Calculations on a neutral N vacancy defect (Va_{N}) (site 3 of 3) in hexagonal Ta3V2N5 (P-6m2) (cell size N_atoms = 40) with r²SCAN yield a density of states within about 0.4 eV of the Fermi energy of 0.177 states/eV per atom.

With WC, we obtain for the (010) surface of Sr2CaIn2As4 (C2/m) (8.5 Å film) a VBM depth below vacuum of 3.4 eV.

Calculations on the monoclinic Cd3HgSeTe3 (010) surface (Cm) (film thickness 9.1 Å) with HISS yield a theoretical min. direct gap of 2.132 eV.

Calculations on tetragonal BaNaSeF (P4/nmm) with HSE06+BSE yield a refractive index at 589 nm including excitonic effects of 2.235.

With LDA+U, we obtain for F-site O (O_{F}) (site 1 of 3) in monoclinic NiBiF5 (C2/c) (1 of 20 replaced) (remark: not the ground state) a M_tot per cell of 9 Bohr magnetons and a highest spin moment of any atom of 1.873 Bohr magnetons.

Calculations on a neutral As-on-Al antisite defect (As_{Al}) in orthorhombic GaAl2BAs4 (Pmm2) (cell size N_atoms = 64) with r2SCAN+D4 yield a M_tot per cell of 0.000 Bohr magnetons and a highest spin moment of any atom of 0.000 Bohr magnetons.

Calculations on the tetragonal Zn2SeTe (110) surface (I-42d) (film thickness 6.2 Å) with Stillinger-Weber (force field) yield an E_surf of 0.8 J/m^2.

With r²SCAN, we obtain for B-site Ga (Ga_{B}) in tetragonal Mg2Ir5B2Ge (P4/mbm) (1 of 8 replaced) a cell parameter a of 9.451 Å, a unit-cell parameter c of 2.963 Å, an average distance from the dopant site to its 6 nearest neighbors of 2.361 Å and a ΔV_atom/V_atom of 2.434 %.

With PBEsol, we obtain for IrAsTe (Pca21) (remark: doubtful: two programs disagree under PBEsol) an enthalpy of formation of -0.5 eV atom⁻¹.

With PET-MAD-S 1.6 (machine-learned potential), we obtain for Ru-site Mo (Mo_{Ru}) in tetragonal Ru2ZnO6 (P4_2/mnm) (1 of 8 replaced) a substitution energy of -4.0 eV.

With HSE06, we obtain for a neutral Cu-on-Rh antisite (8-fold site) in Rh3CuAl2 (P4/mmm) (24-atom cell, from the pure elements) (remark: doubtful: it includes the strain energy of another functional's geometry) a formation enthalpy of 0.6 eV.

With rev-vdW-DF2, we obtain for the tetragonal Hf3Si2 (101) surface (P4/mbm) (film thickness 6.4 Å) a theoretical Eg of 0.0 eV.